DFT results

reaction Ru(dmpd)2* + O* → Ru(CH3C(CH2)CHC(CH2)CH2)(dmpd)* + OH* on Ru(10-15), dmpd: 2,4-dimethylpentadienyl by harmonic transition-state theory on optB88-vdW//rev-vdW-DF2 (remark: the same calculation in rev-vdW-DF2 missed its lab check on barriers; a much lower path may exist) => log10 of the forward rate constant in s⁻¹ (200 °C, per site at unit coverages) -8.9, log10 of the forward rate constant in s⁻¹ (300 °C, per site at unit coverages) -5.1, log10 of the forward rate constant in s⁻¹ (400 °C, per site at unit coverages) -2.4, log10 of the backward rate constant in s⁻¹ (300 °C, per site at unit coverages) -15.0
amorphous InGaZnO₄ cooled from the melt at 3 K/ps, O atom (bonded to 2 In and 2 Ga at 2.01 to 2.34 Å), non-defective cell, melt-quench realization 8 by DFT-r2SCAN (remark: such values missed their lab check; a learned potential made the glass) => quadrupole coupling C_Q of ¹⁷O -1.77 MHz, field-gradient asymmetry η 0.61
unsupported (010) nanosheet comprising 6 cationic layers of m-HfO₂ (P21/c), adsorbate density 4 H₂O/26 Å² on each face by r²SCAN+rVV10 (remark: not checked against measurements) => mean bond length in cation layer 1 (counted from the surface, mean of both faces) 2.120 Å, mean bond length in cation layer 2 (counted from the surface, mean of both faces) 2.126 Å, mean bond length in cation layer 3 (counted from the surface, mean of both faces) 2.125 Å
amorphous SiO2, one Kr atom, at one cell's bottleneck, in a ring of 7 Si and 7 O atoms, centred 2.11 Å from the nearest atom of the undisturbed glass, closest contact Kr to O 2.77 Å by transition-state theory on r²SCAN+rVV10 (remark: not checked against measurements; a learned potential made the glass; uncertain by an order of magnitude or more) => log10 of the permeability in mol/(m s Pa) (that cell's, dilute gas, 200 °C) -29.9, log10 of the permeability in mol/(m s Pa) (that cell's, dilute gas, 400 °C) -25.3, log10 of the permeability in mol/(m s Pa) (that cell's, dilute gas, 900 °C) -20.6
the reaction Al(CH3)3* → Al(CH3)2* + CH3* on Mo(321) by RPBE//rev-vdW-DF2 (remark: this method puts whole depositions too far uphill) => reaction energy (each species adsorbed separately) -0.83 eV